indium gallium zinc oxide (space group P2/m, no. 10), P replacing O, cation-ordered structure, O site coordinated by 2 Ga + 2 Zn, average distance 2.03 Å, total magnetic moment 0 μB for q = +1 and 1 μB for q = 0, metastable configuration for q = +1 by DD-r2SCAN (remark: one charge is never the lowest (negative U); one vibration describes it poorly; from an extrapolated curve; such barriers missed their lab check, and real ones can be far lower) => classical thermal barrier for electron capture from the 1D configuration-coordinate model, starting charge state +1 0.30 eV, Marcus-theory energy barrier to electron capture, initial charge +1 0.06 eV
elemental silicon, substitutional N impurity, spin magnetic moments of 1 and 0 μB in charge states 0 and -1, respectively by r2SCAN meta-GGA (remark: from an extrapolated curve; such barriers missed their lab check, and real ones can be far lower) => classical hole-capture energy barrier from the crossing of the configuration-coordinate curves, initial charge -1 0.23 eV
corundum (aluminum(III) oxide), Ru replacing Al, μ_tot(q = -3) = 2 μB, μ_tot(q = -4) = 1 μB, q = -3 in a metastable atomic configuration by r2SCAN meta-GGA (remark: one charge is never the lowest (negative U); an unsure charge correction; one vibration describes it poorly; such barriers missed their lab check, and real ones can be far lower) => classical thermal barrier for electron capture from the 1D configuration-coordinate model, starting charge state -3 1.66 eV
4H-carborundum (space group P6_3mc, no. 186), Tc replacing Si, Si_h site, net magnetic moment 1 μB when the charge is 0 and 0 μB when it is -1 by r2SCAN meta-GGA (remark: such barriers missed their lab check, and real ones can be far lower) => classical thermal barrier for electron capture from the 1D configuration-coordinate model, starting charge state 0 0.17 eV, Marcus-theory energy barrier to electron capture, initial charge 0 0.15 eV
baddeleyite-type hafnium(IV) oxide, N replacing O, O site in a shell of 3 Hf, mean radius 2.08 Å, charge states +2 and +1 with net moments of 1 μB and 0 μB respectively, the +1 state being metastable by HISS (remark: it has rearranged away from the named sites; one charge is never the lowest (negative U); such barriers missed their lab check, and real ones can be far lower) => classical thermal barrier for electron capture from the 1D configuration-coordinate model, starting charge state +2 2.44 eV, Marcus-theory energy barrier to electron capture, initial charge +2 0.82 eV
ordered Hf0.5Zr0.5O2 (space group Pc, no. 7), Mg replacing Hf, spin magnetic moments of 1 and 0 μB in charge states -1 and -2, respectively by HSE06 hybrid DFT (remark: one charge is never the lowest (negative U); the host also self-traps holes; from an extrapolated curve; such barriers missed their lab check, and real ones can be far lower) => classical hole-capture energy barrier from the crossing of the configuration-coordinate curves, initial charge -2 0.00 eV, Marcus barrier for valence-band hole capture by the -2 charge state 0.01 eV
wurtzite GaN (space group P63mc), Cd on Ga's site, net spin 1 μB at charge 0 and 0 μB at charge -1 by HSE06 hybrid DFT (remark: such barriers missed their lab check, and real ones can be far lower) => classical thermal barrier for electron capture from the 1D configuration-coordinate model, starting charge state 0 2.02 eV
aluminium nitride, Al monovacancy, μ_tot(q = -2) = 1 μB, μ_tot(q = -3) = 0 μB, q = -2 in a metastable atomic configuration by r2SCAN meta-GGA (remark: such barriers missed their lab check, and real ones can be far lower) => classical thermal barrier for electron capture from the 1D configuration-coordinate model, starting charge state -2 1.10 eV, Marcus-theory energy barrier to electron capture, initial charge -2 1.80 eV